DFT results

compound  space group  case  theory  remark  result
orthorhombic B3ON2F  Pnma, No. 62  -  r²SCAN+rVV10  -  energy of formation -2.0 eV/atom
KAlGeO4  P21  neutral O vacancy  r2SCAN  -  change of the net moment by a vacancy 0.00 μB
cubic Nb3Pd  Pm-3n, No. 223  -  r2SCAN  -  energy of formation -0.2 eV/atom
tetragonal Ta4FeSi  P4/mcc, No. 124  (1 1 0) surface plane  r2SCAN  -  surface energy 2.9 J/m2
hexagonal CuAs  P6_3/mmc, No. 194  -  r2SCAN  -  density 7.28 g/cm³; energy above competing phases 62 meV/atom; cohesive energy 3.33 eV/atom; states at Fermi level 0.42 per eV per atom
monoclinic SbAs3O9  P2_1/c, No. 14  (1 0 -2) surface plane  r2SCAN  -  surface energy 0.4 J/m2
triclinic Li2MgMo6Se8  P1, No. 1  -  r2SCAN  -  bulk modulus 56 GPa
tetragonal Bi2MgO4  P4_2/mbc, No. 135  -  the study of doping limits (r²SCAN, against HSE06's band edges)  -  p-type doping limit above the valence-band top 1.19 eV
triclinic Ba8Pd8O23  P-1, No. 2  -  r2SCAN  the magnetic order is undecided  largest atomic moment 0.18 μB
rhombohedral NaHoSe2  R-3m, No. 166  -  r²SCAN+rVV10  -  density 5.80 g/cm³; energy above competing phases -154 meV/atom
orthorhombic NaLaSiO4  Pnma, No. 62  -  PBEsol, at the ground state's structure  -  estimated depth of Ce³⁺'s 5d level below the conduction band 0.07 eV
triclinic Hf5W3O19  P-1, No. 2  (1 0 0) surface plane  r2SCAN  -  adsorption energy of H2O on a metal or metalloid ion -1.27 eV; adsorption energy of NH3 on a metal or metalloid ion -1.66 eV; adsorption energy of H2O on a metal or metalloid ion less that of NH3 0.39 eV
Zn4Ta2O9  P-3c1  -  r2SCAN  -  density 7.77 g/cm³; energy above competing phases 31 meV/atom; cohesive energy 5.46 eV/atom
tetragonal Ni4OF6  P4/mbm, No. 127  -  r²SCAN+U  -  calculated band gap 4.5 eV
tetragonal KB5C  P4/nmm, No. 129  -  r2SCAN  -  density 2.50 g/cm³; energy above competing phases -59 meV/atom; cohesive energy 5.83 eV/atom
trigonal Zr2Tl2N  P-3m1, No. 164  -  r2SCAN  -  net moment 0.0 μB/atom